Simulation summary

| compound | symmetry | system | functional | remark | result |
|---|---|---|---|---|---|
| hydroxylated cubic bixbyite In2O3(111) (3.4 bridging OH/nm²) | - | surface In atom (bonded to 5 O; 1.5 Å below the adsorbate-free surface's top heavy atom) beside the adsorbed product of the step O-GaMe2* + H2O → O-GaMe(OH)* + CH4 (earlier: GaMe3 binds at O-H and loses Me as CH4), coverage 0.56 per nm² | r²SCAN+rVV10 | the product may have lower forms | shortest bond length In-O 2.09 Å; longest bond length In-O 2.28 Å |
| HfO2 | #29 | substitutional N on the O site (N_O), on the O site with 3 Hf neighbours at a mean 2.10 Å, net spin 1 μB at charge +4 and 0 μB at charge +3 | DD-r²SCAN + one-dimensional multiphonon theory with HSE06 coupling | it has rearranged away from the named sites; one charge is never the lowest (negative U); the repulsion is overstated; such values missed their lab check badly, and real capture can be far faster | direct multiphonon capture cross-section at 300 K (hole capture at charge +3) 8.9e-20 cm² |
| interstitial O near the HfO2/GaN(0001) interface | - | 4.4 Å into the amorphous HfO2 from interface 2, the N face, (000-1), of GaN against HfO2, bonded to 3 Hf + 1 O at charge 0, bonded to 4 Hf at charge -2 | hybrid DFT (HSE06) | one site in one model; includes a wider rearrangement of the stack; not converged with the cell's size; this method missed its lab check | transition level above valence band of GaN (0/-2) 1.02 eV; transition level below conduction band of GaN (0/-2) 2.20 eV; transition level above valence band of amorphous HfO2 (0/-2) 1.92 eV; transition level below conduction band of amorphous HfO2 (0/-2) 3.64 eV |
| Si–Ge bond cleavage in Si(OH)2F-GeH3 (a cluster model of SiGe) by HF2⁻ in aqueous solution | - | 3 further explicit waters, etchant at 1 mol/L, associative path | PBE0-D3(BJ)/SMD//B3LYP-D4 | this method missed its lab check | Gibbs energy of the product complex relative to the separated reactants (25 °C) -87.7 kJ/mol |
| In-Ga-Zn oxide (amorphous, 2:3:1 metal atomic ratio) | - | Ga atom (neighbours O at 1.80, 1.81, 1.82 and 1.91 Å; nearest metal Ga at 2.81 Å; 2.28 Å from the defect) at an O vacancy (charge +2; the missing O was bonded to 1 In and 2 Ga; nearest metals Ga at 2.3 Å, Ga at 2.4 Å, In at 2.6 Å, Zn at 2.8 Å and Ga at 3.1 Å) | LAK on r²SCAN geometries | such values missed their lab check; a learned potential made the glass; includes a lasting rearrangement of the glass | quadrupole coupling C_Q of ⁷¹Ga 18.5 MHz; field-gradient asymmetry η 0.37 |
| C-substituted AlSb (F-43m, 1.56% C occupancy on the Al site, 2.7×10²⁰ cm⁻³) | - | periodic array of neutral dopants, at the undoped r2SCAN+rVV10 lattice, no spin-orbit coupling | DFT (r2SCAN) | not checked against measurements | calculated change in the band gap on doping (between the host-like band edges) -0.011 eV |
| Nb in place of one Al atom in the top plane of the Al-terminated θ-CuAl2(001) surface | - | Nb relaxes off the site | r²SCAN+rVV10 on rescaled rev-vdW-DF2 geometries | the same calculation in rev-vdW-DF2 missed its lab check on pure metals | substitution energy (Nb taken from solid Nb, Al returned to solid Al) 0.64 eV; segregation energy (from the like site 4.7 Å deep, negative if this site is favored) 0.53 eV |
| Pca2₁ Hf0.5Zr0.5O2 with Al on 6.25% and W on 3.12% of the cation sites | - | stress-free, one quasi-random Zr15Hf14Al2WO64 cell, uniform polarization reversal with oxygen crossing the cation planes, through Pbcm | HSE06 on r²SCAN+rVV10 geometries | - | calculated band gap (at the transition state) 4.02 eV |
| second activated complex formed as HF splits the gallium–oxygen bond of Ga(OH)2(H2O)-OGa(OH)2(H2O) (a cluster mimicking Ga2O3) in aqueous solution | - | 3 further explicit waters, etchant at 1 mol/L, a path on which the metal first binds the new group; at this point: Ga-O breaks and H transfer | ωB97M-V/SMD//B3LYP-D4 | - | Ga-O Wiberg bond order (bond to the leaving group) 0.09; intrinsic atomic orbital charge on the central Ga 1.39 e; intrinsic atomic orbital charge on the leaving O -0.89 e |
| the reaction Mo((CH3)3CN)2(N(CH3)2)2* → Mo((CH3)3CN)2(N(CH3)2)* + N(CH3)2* on Mo(110) precovered with 14.3 Al per nm² | - | 1.75 nm² cell | harmonic transition-state theory on optB88-vdW//rev-vdW-DF2 | the same calculation in rev-vdW-DF2 missed its lab check on clean surfaces' barriers; may be too fast, as any rise to the separated fragments isn't counted | log10 of the forward rate constant in s⁻¹ (200 °C) 10.7; log10 of the forward rate constant in s⁻¹ (300 °C) 11.1; log10 of the forward rate constant in s⁻¹ (400 °C) 11.3; log10 of the reaction probability per collision from the gas (300 °C) 0.0 |
| InP | #216 | substitutional S on the P site at the In-core 30° Shockley partial, Burgers vector 1/6⟨112⟩, line along ⟨110⟩, glide plane (111), core structure: glide set, with its core atoms paired along the line, one defect per 16.7 Å of line | HSE06 on r²SCAN geometries | the same calculation in r2SCAN missed its lab check in Si; includes the potential of a charged line, which depends on the cell | binding energy to the dislocation (positive if they attract, Fermi level 0.83 eV above the valence band) 0.38 eV; binding energy to the dislocation (positive if they attract, Fermi level 1.33 eV above the valence band) 0.38 eV |
| Pca2₁ Hf0.5Zr0.5O2 with 3.12% Ga on cation sites and 1.56% F on anion sites | - | stress-free, one quasi-random Zr16Hf15GaO63F cell, single domain, axis 1 the long one and 3 along the polarization as counted from fluorite | r²SCAN+rVV10 | - | clamped-ion piezoelectric constant e33 0.62 C/m²; internal-strain part of the piezoelectric constant e33 -2.18 C/m²; clamped-ion elastic constant C33 439 GPa |
| a single Pd adatom on bare AlN(10-10) | - | - | transition-state theory on PBEsol with r²SCAN+rVV10's prefactor | the same calculation in r2SCAN+rVV10 missed its lab check on barriers | rate per path of hopping in the easiest direction (25 °C) 73000 s⁻¹; rate per path of hopping in the easiest direction (100 °C) 2.3e+06 s⁻¹; rate per path of hopping in the easiest direction (250 °C) 1.2e+08 s⁻¹; rate per path of hopping in the easiest direction (400 °C) 1.1e+09 s⁻¹ |
| bare monoclinic-phase ZrO2 (-111) substrate | - | F atom (bonded to Xe) of intact adsorbed XeF2, coverage 0.75 per nm² | HSE06 ΔSCF on r²SCAN+rVV10 geometries | its lab check passed, but had no case like this; at best metastable, as a reacted form is lower; less sure, as electrons probably drifted into a level that the hole pulls down | core-level F 1s binding energy (from the vacuum level of the adsorbate-free surface, calibrated to one measured line) 690.47 eV |
| single Al adatom at a close-packed step of Pt(100) | - | - | RPBE | the same calculation in r2SCAN+rVV10 missed its lab check on barriers | hopping barrier on the upper terrace 1.195 eV; hopping barrier along the step's foot 0.738 eV; barrier for descending the step by a hop, from its upper edge 1.168 eV; Ehrlich-Schwoebel barrier by a hop (descent saddle less terrace saddle) 0.140 eV; barrier for descending the step by exchange, from its upper edge 0.414 eV; Ehrlich-Schwoebel barrier by exchange (descent saddle less terrace saddle) -0.614 eV |
| TaI5 adsorbed on the Al-terminated (110) face of Al3Ta after preadsorption of 5.0 C2H5 species per nm² | - | 1.4 nm² cell | rev-vdW-DF2 | this method missed its lab check on clean surfaces | adsorption energy (negative if bound) -0.65 eV |